[DFT-r2SCAN] monoclinic YP5O14 in C2/c, #15: shear modulus = 37.5 GPa, Young's modulus = 93.5 GPa, Poisson ratio = 0.25, density = 3.02 g/cm³, hydrostatic bulk modulus = 60.5 GPa, universal anisotropy index = 0.43
[r²SCAN+U] monoclinic AlVO3 (aluminum vanadium oxide) in P21/m, #11: shear modulus = 76.3 GPa, Young's modulus = 193 GPa, Poisson ratio = 0.27, density = 3.87 g/cm³, hydrostatic bulk modulus = 129 GPa, universal anisotropy index = 1.8
[r²SCAN+rVV10 shifted to the HSE06 gap] triclinic C8H20N14Ni in P-1, #2: refractive index at 589 nm (at 60° from a) = 1.64, refractive index at 589 nm (at 27° from c) = 1.80, refractive index at 589 nm (at 33° from a) = 2.13
[r²SCAN+rVV10] monoclinic Rb3KNa2Br6 (rubidium potassium sodium bromide) in C2/m, #12: mean Bader charge (Rb) = 0.83 e, mean Bader charge (K) = 0.83 e, mean Bader charge (Na) = 0.89 e, mean Bader charge (Br) = -0.85 e